Simulation summary

Formula, Space group, Case, Theory, Remark, Formation energy [eV]
BaYMnS4, P21/m, "neutral Y-on-Mn antisite, 28-atom cell, from the pure elements", PBEsol, -, -1.96
Sc5Cu2, C2/c, "neutral interstitial Cu, 28-atom cell, Cu-rich growth conditions", OFR2, doubtful: it includes the strain energy of another functional's geometry, -0.02
Ti3SiO8, P2/m, "neutral Ti vacancy (site 1 of 2), pure-element reservoirs, 48-atom supercell", PBEsol, doubtful, 14.20
Sc6IrAg5, C2/m, "neutral Sc-on-Ag antisite defect (site 2 of 3), pure-element reservoirs, 36-atom supercell", r2SCAN+rVV10, doubtful: it includes the strain energy of another functional's geometry, 1.19
BaBe2ZnB2O6F2, P-3, "neutral Zn-on-Be antisite defect, pure-element reservoirs, 42-atom supercell", PBEsol, -, 3.57
Ba3Ga2Si2, Immm, "neutral Ga vacancy, pure-element reservoirs, 35-atom supercell", HSE06, doubtful: it includes the strain energy of another functional's geometry, 1.90
In4Al3Sb7, Cm, "neutral O interstitial, pure-element reservoirs, 42-atom supercell", PBEsol, -, -2.36
PbCo2F6, P-31m, "neutral F vacancy, pure-element reservoirs, 27-atom supercell", BLYP, doubtful: it includes the strain energy of another functional's geometry, 4.20
TaPd, P4/mmm, "neutral Pd vacancy, 32-atom cell, Ta-rich growth conditions", r²SCAN, -, 2.56
BaAgGa3, I4mm, "neutral Ba vacancy, pure-element reservoirs, 25-atom supercell", r²SCAN, doubtful, 3.57
Ga7PAs2Sb4, Imm2, "neutral Sb-on-As antisite (site 1 of 2), 28-atom cell, from the pure elements", HSE06, doubtful: it includes the strain energy of another functional's geometry, 0.44
Zr8Ge2C3N3, P-3m1, "neutral Ge-on-N antisite defect (site 2 of 2), pure-element reservoirs, 48-atom supercell", HSE06, doubtful: it includes the strain energy of another functional's geometry, 4.32
Ca3Mg2Ag, C2/m, "neutral Ag-on-Mg antisite (next to 4 Ag, 8 Ca and 2 Mg), 36-atom cell, from the pure elements", LDA, doubtful: it includes the strain energy of another functional's geometry, -0.25
CdZnSeTe, I2_12_12_1, "neutral Se vacancy (site 1 of 2), pure-element reservoirs, 32-atom supercell", optB88-vdW, doubtful: it includes the strain energy of another functional's geometry, 2.71
MnRhAsO, P4/nmm, "neutral Mn vacancy, pure-element reservoirs, 32-atom supercell", r2SCAN+rVV10, doubtful: it includes the strain energy of another functional's geometry, 1.52
Sc5SbTe5, P-1, "neutral Sc vacancy (site 3 of 3), pure-element reservoirs, 33-atom supercell", PET-OMat-S (machine-learned potential), -, 1.40